Computed values

We ran r2SCAN on Y2Si3O3N4 melilite and found that its K_0 is 171 GPa. When Y2PbO2 (I4/mmm) is calculated with r2SCAN, the K_0 is 66 GPa.